Calculated properties

[PBEsol on rescaled r2SCAN geometries] Rh (Fm-3m), cleavage through a sheet of Hf on Rh sites in the (111) plane, 4.0 Hf per nm² or 1 per 4 primitive cells of the plane, neutral cell, cut between atomic planes 2.19 Å apart (remark: not checked against measurements; may be of another magnetic state): change in the rigid work of separation per Hf atom (from the pure crystal's) = 0.05 eV, peak traction (in rigid separation, estimated at r2SCAN's peak opening) = 36.1 GPa, relative change in the peak traction (from the pure crystal's, estimated at r2SCAN's peak opening) = -4.7 %